Calculated properties

| Formula | System | Functional | Remark | Result |
|---|---|---|---|---|
| near-interface Si vacancy in SiO2/Si(110) | 6.7 Å into the Si from interface 1, at a site bonded to 4 Si | DFT-HSE06 | one site in one model | M_tot (spin) for charge state +2 0.00 μ_B; minimum Si–Si distance across the vacancy (q = +2) 3.48 angstrom |
| N_S (inner site) in free-standing monolayer TiS3 | - | DFT-HSE06 | such sites, shapes and spins missed their lab check | net magnetic moment from spin at q = -1 0.0 μ_B; nearest-neighbour N–Ti distance in charge state -1 1.80 angstrom; QB(N) at q = -1 -1.47 e |
| C_O with an additional H near the a-SiO2/a-InGaZnO4 interface, model 2 | distance from interface 1 into the amorphous SiO2: 1.7 Å | DFT-HSE06 | one site in one model; the passivant doesn't stay bonded at the defect | M_tot (spin) for charge state +4 1 μ_B; maximum on-site spin moment from Hirshfeld partitioning, on Si, charge state +4 0.45 μ_B |
| Ga dangling bond (backed by three N) with added H near the interface of Al2O3 on Al0.25Ga0.75N(0001) | Al2O3/Al0.25Ga0.75N interface 1, gallium-polar (0001) orientation of the Al0.25Ga0.75N, 0.8 Å into the Al0.25Ga0.75N | DFT-HSE06 | one site in one model; the passivant doesn't stay bonded at the defect; the defect moves or rebonds away from this site | M_tot (spin) for charge state +1 1 μ_B; maximum on-site spin moment from Hirshfeld partitioning, on Ga, charge state +1 0.39 μ_B |
| an N vacancy with added F near the interface of Al2O3 on GaN(0001) | 1.5 Å into the GaN from interface 1, the Ga face, (0001), of GaN against Al2O3 | DFT-HSE06 | one site in one model | M_tot (spin) for charge state 0 0.00 μ_B; nearest-neighbor distance of the F atom, to Ga, charge state 0 1.895 angstrom; IAO partial charge on F (charge state 0) -0.45 e |
| extra H atom at an interstitial site near the amorphous HfO2/amorphous InGa3Zn2O8 interface | 0.9 Å from interface 1 in a-InGa3Zn2O8, bonded to 1 O for q = +1 and to 1 O for q = -1 | DFT-HSE06 | one site in one model; the H stays a proton, with its electrons on the stack's own atoms | M_tot (spin) for charge state -1 0.00 μ_B; nearest-neighbor distance of the H atom, to O, charge state -1 0.971 angstrom; IAO partial charge on H (charge state -1) 0.36 e |
| extra H atom at an interstitial site near the amorphous HfO2/amorphous In2O3 interface | amorphous HfO2 layer, 0.5 Å away from interface 2, bonded to 1 oxygen when the charge is +1 and to 2 indium when it is -1 | DFT-HSE06 | one site in one model; its depth differs with its charge | M_tot (spin) for charge state +1 0.00 μ_B; nearest-neighbor distance of the H atom, to O, charge state +1 0.997 angstrom; IAO partial charge on H (charge state +1) 0.35 e |
| N on Se's site beside a vacancy of Se across the layer in free-standing monolayer 2H-MoSe2 | - | DFT-HSE06 | such sites, shapes and spins missed their lab check | net magnetic moment from spin at q = +1 0.0 μ_B; nearest-neighbour N–Mo distance in charge state +1 1.92 angstrom; QB(N) at q = +1 -1.36 e; net magnetic moment from spin at q = 0 1 μ_B; nearest-neighbour N–Mo distance in charge state 0 1.93 angstrom; QB(N) at q = 0 -1.34 e |
| extra H atom at an interstitial site near the amorphous HfO2/amorphous In3GaZn2O8 interface | amorphous HfO2 layer, 6.2 Å away from interface 2, bonded to 1 oxygen when the charge is +1 and to 3 hafnium when it is -1 | DFT-HSE06 | one site in one model | M_tot (spin) for charge state +1 0.00 μ_B; nearest-neighbor distance of the H atom, to O, charge state +1 0.988 angstrom; IAO partial charge on H (charge state +1) 0.36 e |
| O vacancy with added H near the amorphous Al2O3/amorphous SiO2 interface | distance from interface 1 into the amorphous Al2O3: 1.2 Å | DFT-HSE06 | one site in one model | M_tot (spin) for charge state 0 1 μ_B; nearest-neighbor distance of the H atom, to Al, charge state 0 1.73 angstrom; IAO partial charge on H (charge state 0) -0.25 e; maximum on-site spin moment from Hirshfeld partitioning, on Al, charge state 0 0.26 μ_B |
| O vacancy with added N near the interface of orthorhombic Hf0.5Zr0.5O2(100) on amorphous SiO2 | depth into orthorhombic Hf0.5Zr0.5O2 from interface 1: 0.7 Å | DFT-HSE06 | one site in one model | M_tot (spin) for charge state +2 1 μ_B; nearest-neighbor distance of the N atom, to O, charge state +2 1.341 angstrom; IAO partial charge on N (charge state +2) -0.31 e; maximum on-site spin moment from Hirshfeld partitioning, on N, charge state +2 0.56 μ_B |
| an O vacancy with added H near the interface of amorphous Al2O3 on bixbyite In2O3(001) | 1.9 Å into the amorphous Al2O3 from interface 1 | DFT-HSE06 | one site in one model; the passivant doesn't stay bonded at the defect; its depth differs with its charge | M_tot (spin) for charge state +3 0.00 μ_B; nearest-neighbor distance of the H atom, to O, charge state +3 0.969 angstrom; IAO partial charge on H (charge state +3) 0.40 e |
| Se-site C in free-standing InSe single layer | - | DFT-HSE06 | such sites, shapes and spins missed their lab check | net magnetic moment from spin at q = 0 0.0 μ_B; nearest-neighbour C–In distance in charge state 0 2.11 angstrom; QB(C) at q = 0 -1.37 e; net magnetic moment from spin at q = -1 1 μ_B; nearest-neighbour C–In distance in charge state -1 2.16 angstrom; QB(C) at q = -1 -1.14 e |
| an O vacancy with added N near the interface of amorphous Al2O3 on amorphous InGaZnO4 | 1.5 Å into the amorphous InGaZnO4 from interface 1 | DFT-HSE06 | one site in one model | M_tot (spin) for charge state +3 2 μ_B; nearest-neighbor distance of the N atom, to O, charge state +3 1.235 angstrom; IAO partial charge on N (charge state +3) -0.08 e; maximum on-site spin moment from Hirshfeld partitioning, on N, charge state +3 1.06 μ_B |
| an O vacancy with 2 N in place of 2 O beside it near the interface of amorphous HfO2 on amorphous InGaZn4O7 | 0.2 Å into the amorphous HfO2 from interface 1 | DFT-HSE06 | one site in one model; the defect moves or rebonds away from this site | M_tot (spin) for charge state +3 1 μ_B; maximum on-site spin moment from Hirshfeld partitioning, on N, charge state +3 0.44 μ_B |
| C interstitial near SiO2 on polar-face 4H-SiC | 6.8 Å deep in the 4H-SiC from interface 1, Si face (0001) in contact with SiO2, bonds to 1 C + 2 Si in charge state +2, to 1 C + 3 Si in charge state -2 | DFT-HSE06 | one site in one model | M_tot (spin) for charge state -1 1 μ_B; shortest bond length of the C atom, to C, charge state -1 1.427 angstrom; IAO partial charge on C (charge state -1) -0.66 e; maximum on-site spin moment from Hirshfeld partitioning, on C, charge state -1 0.46 μ_B |
| a Ge vacancy near the interface of SiO2 on Si0.75Ge0.25(001) strained to Si | 7.7 Å into the Si0.75Ge0.25 from interface 1, at a site bonded to 1 Ge + 3 Si | DFT-HSE06 | one site in one model | M_tot (spin) for charge state -2 0.00 μ_B; minimum Si–Si distance across the vacancy (q = -2) 2.61 angstrom |
| threefold-coordinated Si atom (Si_2O≡Si•) near the interface of La-doped HfO2/SiO2 on Si(001) | top interface SiO2/Si(001), no. 1, 0.5 Å on the Si side | DFT-HSE06 | one site in one model | M_tot (spin) for charge state 0 1 μ_B; nearest-neighbor distance of the Si atom, to O, charge state 0 1.656 angstrom; IAO partial charge on Si (charge state 0) 0.53 e; maximum on-site spin moment from Hirshfeld partitioning, on Si, charge state 0 0.59 μ_B |
| N dangling bond (backed by three Ga) near the interface of SiO2 on the polar faces of Al0.25Ga0.75N | SiO2/Al0.25Ga0.75N interface 2, nitrogen-polar (000-1) orientation of the Al0.25Ga0.75N, 1.1 Å into the Al0.25Ga0.75N | DFT-HSE06 | one site in one model | M_tot (spin) for charge state -1 0.00 μ_B; nearest-neighbor distance of the N atom, to Ga, charge state -1 1.829 angstrom; IAO partial charge on N (charge state -1) -0.94 e |
| adsorbed H adatom on a free-standing single puckered layer of GeS | - | DFT-HSE06 | such sites, shapes and spins missed their lab check | net magnetic moment from spin at q = +1 0.0 μ_B; nearest-neighbour H–Ge distance in charge state +1 1.52 angstrom; out-of-plane height of H above the monolayer's outer atomic plane in the +1 charge state 0.84 angstrom; QB(H) at q = +1 -0.26 e; net magnetic moment from spin at q = 0 1 μ_B; nearest-neighbour H–Ge distance in charge state 0 1.54 angstrom |
| N_S in free-standing monolayer 1T-SnS2 | - | DFT-HSE06 | such sites, shapes and spins missed their lab check | net magnetic moment from spin at q = +2 1 μ_B; nearest-neighbour N–S distance in charge state +2 1.64 angstrom; QB(N) at q = +2 -1.26 e; net magnetic moment from spin at q = +1 0.0 μ_B; nearest-neighbour N–S distance in charge state +1 1.70 angstrom; QB(N) at q = +1 -1.31 e |
| Ga adsorbed on free-standing single-layer GaS | - | DFT-HSE06 | such sites, shapes and spins missed their lab check | net magnetic moment from spin at q = +1 0.0 μ_B; net magnetic moment from spin at q = 0 1 μ_B; net magnetic moment from spin at q = -1 0.0 μ_B |
| La on Mo's site in free-standing monolayer 2H-MoS2 | - | DFT-HSE06 | may be a broken-symmetry spin state; such sites, shapes and spins missed their lab check | net magnetic moment from spin at q = -1 0.0 μ_B |
| substitutional N on the S sublattice next to an adjacent V_S in the same S sublayer of unsupported monolayer 2H-WS2 | - | DFT-HSE06 | such sites, shapes and spins missed their lab check | net magnetic moment from spin at q = +1 0.0 μ_B; nearest-neighbour N–W distance in charge state +1 1.98 angstrom; QB(N) at q = +1 -1.26 e; net magnetic moment from spin at q = 0 1 μ_B; nearest-neighbour N–W distance in charge state 0 1.98 angstrom; QB(N) at q = 0 -1.26 e |
| near-interface Si vacancy in HfO2/Si(001) | 0.3 Å into the Si from interface 1, the upper (001) face of Si against HfO2, at a site bonded to 2 O + 2 Si | DFT-HSE06 | one site in one model | M_tot (spin) for charge state -2 0.00 μ_B; shortest O-Si internuclear distance across the vacancy with the defect in charge state -2 1.68 angstrom |
| an extra Mg atom in amorphous SiOₓ with x = 1.5 | charge +2, mean over cells' lowest sites | DFT-r2SCAN | the glass is a bond-switching model | total spin magnetic moment 0 μ_B |
| N vacancy near the interface of Si3N4 deposited on the polar faces of GaN | 1.4 Å into GaN from interface 1, Ga-face GaN (0001) / Si3N4, 4-fold Ga coordination | DFT-HSE06 | one site in one model | M_tot (spin) for charge state +2 1 μ_B; minimum Ga–Ga distance across the vacancy (q = +2) 3.36 angstrom; maximum on-site spin moment from Hirshfeld partitioning, on Ga, charge state +2 0.15 μ_B |
| interstitial H near the interfaces of the Hf0.5Zr0.5O2/SiO2/Si(001) structure | 0.3 Å into the amorphous SiO2 from interface 4, the lower (001) face of Si against SiO2, bonded to 1 O at charge +1, bonded to 1 Si at charge -1 | DFT-HSE06 | one site in one model; its depth differs with its charge | M_tot (spin) for charge state -1 0.00 μ_B; nearest-neighbor distance of the H atom, to Si, charge state -1 1.45 angstrom; IAO partial charge on H (charge state -1) -0.16 e |
| O vacancy near the amorphous Al2O3/amorphous InGaZn4O7 interface | d = 0.7 Å from interface 1 into a-Al2O3, first shell 2 Al / 1 Zn | DFT-HSE06 | one site in one model | M_tot (spin) for charge state +2 0.00 μ_B; shortest Al-Zn internuclear distance across the vacancy with the defect in charge state +2 4.32 angstrom |
| single Sn impurity atom in glassy SiOₓ with x = 1.5 | charge q = 0, average of all cells | DFT-r2SCAN | the glass is a bond-switching model | total magnetization at the starting point of the migration path 1 μ_B; distance between Sn and the closest neighboring atom in the initial configuration for migration 2.33 angstrom; distortion energy of the amorphous matrix in the initial state of migration 2.18 eV |
| N dangling bond (backed by two Si) with added H near the interface of SiO2 on Si3N4 | distance from interface 1 into the amorphous Si3N4: 4.4 Å | DFT-HSE06 | one site in one model | M_tot (spin) for charge state 0 0.00 μ_B |
| Si4O5N2/Si(001) interface with a nearby nitrogen vacancy | d = 1.9 Å from interface 2 into a-Si4O5N2, local coordination 3 × Si | DFT-HSE06 | one site in one model | M_tot (spin) for charge state 0 1 μ_B; minimum Si–Si distance across the vacancy (q = 0) 2.39 angstrom; maximum on-site spin moment from Hirshfeld partitioning, on Si, charge state 0 0.22 μ_B |